DFT results

compound; symmetry; case; functional; remark; result
TaCo3Al2; P4/mmm; -; DFT-PBEsol; -; electronic DOS in a window of about ±0.2 eV centered on the Fermi energy 0.511 states/eV per atom
cubic molybdenum; No. 229; -; DFT (LDA); -; "electronic DOS in a window of about ±0.2 eV centered on the Fermi energy 0.643 states/eV per atom; average Fermi velocity 7.820 10⁵ m/s"
Hg2ZnS3; P-3m1; -; rSCAN; -; electronic DOS in a window of about ±0.2 eV centered on the Fermi energy 0.344 states/eV per atom
Fe7InN2; Fm-3m; +0.75% biaxial strain in the (001) plane; DFT-HSE06; -; "electronic DOS in a window of about ±0.2 eV centered on the Fermi energy 0.266 states/eV per atom; spin polarisation in the vicinity of the Fermi level -33.11 %; largest atomic spin magnetic moment 3.137 μB"
CaAlBr6; Fm-3m; -; DFT (LDA); -; electronic DOS in a window of about ±0.2 eV centered on the Fermi energy 0.812 states/eV per atom
orthorhombic IrCo₃Mo₄; No. 25; at a pressure of 2 GPa; DFT-r2SCAN; -; electronic DOS in a window of about ±0.2 eV centered on the Fermi energy 0.892 states/eV per atom
tetragonal LaCaN; No. 129; at the lattice parameters of BaLaN; SCAN; -; electronic DOS in a window of about ±0.2 eV centered on the Fermi energy 0.510 states/eV per atom
monoclinic ZrYBa₂O₆; No. 12; +2.25% biaxial strain in (010), no Poisson relaxation; DFT-r2SCAN; -; "electronic DOS in a window of about ±0.2 eV centered on the Fermi energy 0.955 states/eV per atom; strain energy per atom 12.98 meV per atom; average in-plane normal stress (+ tensile, − compressive) 5.939 GPa"
hexagonal Hf₄Si₂AsS; No. 187; -; revTPSS; -; electronic DOS in a window of about ±0.2 eV centered on the Fermi energy 0.339 states/eV per atom
tetragonal In₂Pt₅Sc; No. 139; biaxial ε∥ = -1.5%, (001) plane; DFT-r2SCAN; -; "electronic DOS in a window of about ±0.2 eV centered on the Fermi energy 0.293 states/eV per atom; strain energy per atom 5.123 meV per atom; average in-plane normal stress (+ tensile, − compressive) -3.322 GPa"
rhombohedral Cr₂FeScO₆; No. 146; -; DFT-PBEsol; not the ground state; "electronic DOS in a window of about ±0.2 eV centered on the Fermi energy 0.860 states/eV per atom; spin polarisation in the vicinity of the Fermi level 11.08 %; largest atomic spin magnetic moment 3.850 μB"
trigonal Al₃Cu₂; No. 164; biaxial ε∥ = +1.6%, (101̄0) plane; DFT-r2SCAN; -; "electronic DOS in a window of about ±0.2 eV centered on the Fermi energy 0.232 states/eV per atom; strain energy per atom 4.999 meV per atom; average in-plane normal stress (+ tensile, − compressive) 3.466 GPa"
orthorhombic YGe₃; No. 63; -; DFT-r2SCAN; -; electronic DOS in a window of about ±0.2 eV centered on the Fermi energy 0.289 states/eV per atom
trigonal Ga₂Pt₂ScIn; No. 164; at a pressure of 2.5 GPa; DFT-PBEsol; -; electronic DOS in a window of about ±0.2 eV centered on the Fermi energy 0.440 states/eV per atom
orthorhombic Rh₅Hf; No. 65; +3% biaxial strain in (100), no Poisson relaxation; DFT-r2SCAN; -; "electronic DOS in a window of about ±0.2 eV centered on the Fermi energy 1.134 states/eV per atom; average in-plane normal stress (+ tensile, − compressive) 14.00 GPa"
tetragonal NiTa₃W₂; No. 123; sheared by +6.75% between the [001] and [100] axes; DFT (LDA); -; "electronic DOS in a window of about ±0.2 eV centered on the Fermi energy 0.922 states/eV per atom; strain energy per atom 17.53 meV per atom; shear stress component 5.438 GPa"